DFT results

SrZn4Al [Cmmm]
functional: GGA-PBEsol
mass per unit volume: 5.74 g/cm³
D(E_F): 0.29 per eV per atom

LiCaSb [Pnma]
functional: r²SCAN+rVV10
mass per unit volume: 3.85 g/cm³
signed distance to the hull of all other phases (positive above): -89 meV per atom
atomization energy per atom: 3.32 eV/atom

CsTaP2 [I-42d]
functional: r²SCAN
mass per unit volume: 4.44 g/cm³
signed distance to the hull of all other phases (positive above): 313 meV per atom
atomization energy per atom: 4.34 eV/atom

AgAsSe [R-3m]
functional: r²SCAN+rVV10
mass per unit volume: 5.97 g/cm³
signed distance to the hull of all other phases (positive above): 94 meV per atom
atomization energy per atom: 2.99 eV/atom
D(E_F): 0.02 per eV per atom

ReAl6 [Cmcm]
functional: GGA-PBE
mass per unit volume: 5.04 g/cm³
signed distance to the hull of all other phases (positive above): 7 meV per atom
atomization energy per atom: 4.26 eV/atom
D(E_F): 0.21 per eV per atom
measured: density 5.1 g/cm³ (X-ray)

Ta7Ga [Im-3m]
functional: r²SCAN
mass per unit volume: 15.76 g/cm³
signed distance to the hull of all other phases (positive above): 69 meV per atom
atomization energy per atom: 7.37 eV/atom
D(E_F): 0.94 per eV per atom

Li2MgGe3 [P2/m]
functional: r²SCAN
mass per unit volume: 4.22 g/cm³
signed distance to the hull of all other phases (positive above): 118 meV per atom
atomization energy per atom: 2.92 eV/atom
D(E_F): 0.26 per eV per atom

KNa2VO4 [I-42m]
functional: r²SCAN
mass per unit volume: 2.78 g/cm³
atomization energy per atom: 4.74 eV/atom

CuAlGeSiAs4 [I-4]
functional: r²SCAN
mass per unit volume: 4.72 g/cm³
signed distance to the hull of all other phases (positive above): 4 meV per atom
atomization energy per atom: 3.66 eV/atom

V3AsN [Cmcm]
functional: r²SCAN+rVV10
mass per unit volume: 6.69 g/cm³
signed distance to the hull of all other phases (positive above): 56 meV per atom
atomization energy per atom: 5.43 eV/atom
D(E_F): 0.61 per eV per atom

CsNb2O5F [Cc]
functional: r²SCAN
mass per unit volume: 4.69 g/cm³
signed distance to the hull of all other phases (positive above): 39 meV per atom
atomization energy per atom: 6.07 eV/atom

NBT [R3]
functional: r²SCAN+rVV10
mass per unit volume: 6.06 g/cm³
signed distance to the hull of all other phases (positive above): 11 meV per atom
atomization energy per atom: 5.76 eV/atom
measured: Na0.5Bi0.5TiO3 (alloy, rhombohedral perovskite, R3c): density 6.01 g/cm³ (ceramic, X-ray density, powder XRD Rietveld)